Simulation summary

Task: estimate the SevenNet-0 (machine-learned potential) result for the (11-20) facet of rhombohedral ordered AlAs0.5Sb0.5 [R3m] (thickness t = 4.2 Å).
Answer: γ_surf 0.38 J m-2

Q: What does DFT (PBEsol) give for V_S^× (next to 5 Bi and 1 Sb) in a sheet of Bi3SbS3Te3 (20-atom supercell, referenced to the pure elements) (remark: doubtful: it includes the strain energy of another functional's geometry)?
A: The E_f is 1.80 eV.

Q: What does PBE+D3(BJ) give for As_C in tetragonal Ti2CO2 [I-4m2] (1 in every 5 substituted) (remark: doubtful: the moment doesn't fit the electron count, so bands are partly filled on this k-mesh)?
A: The total spin magnetic moment of the cell is 0.546 μB and the maximum site-projected spin moment is 0.048 μB.

Task: estimate the PBE+D3 result for the (010) surface of Ge2N2O [Cmc21] (5.8 Å film).
Answer: conduction band minimum below the vacuum level 4.74 eV

Q: What does SevenNet-0 (machine-learned potential) give for the (110) facet of tetragonal HfNbC2 [P4/mmm] (thickness t = 9.1 Å)?
A: The γ_surf is 1.67 J m-2.

Q: What does DFT-LDA give for Al_Co^× in tetragonal NbCo2Al [P4/mmm] (32 atoms per supercell)?
A: The average DOS within approximately ±0.4 eV of the Fermi level is 0.737 states/eV per atom.

Q: What does DFT (PBEsol) give for a freestanding sheet of BiSbSeS2?
A: The conduction band minimum below the vacuum level is 5.26 eV.

Task: estimate the HSE06@PBE result for the (100) facet of rutile-type ZrO2 (thickness t = 7.4 Å).
Answer: calculated E_gap 5.45 eV
Measurements on ZrO2 (phase not stated) find a band gap of 5.8 eV (gate oxide).

Q: What does DFT (PBE) give for V_Sn^× in rhombohedral Zn2SnGeO6 [R3] (40 atoms per supercell)?
A: The mean outward NN displacement Δr around the defect is 0.144 Å and the maximum host-atom displacement is 0.461 Å.

Task: estimate the DFT (PBEsol) result for the (11-20) facet of trigonal Ga3P2As [P3m1] (thickness t = 5.8 Å).
Answer: ⟨dNN⟩ 2.355 Å, geometric slab thickness excluding atomic radii 4.532 Å and minimum distance between any two atoms 2.318 Å

Task: estimate the PBE+D3+U+SOC result for a freestanding sheet of tetragonal SnCuO2 [P4mm] (3 layers thick) (remark: doubtful).
Answer: average DOS within approximately ±0.2 eV of the Fermi level 0.448 states/eV per atom

Q: What does DFT (PBE) give for tetragonal Sr3Ti2SnO9 [P4/mmm]?
A: The a is 4.003 Å and the c-axis length is 11.96 Å.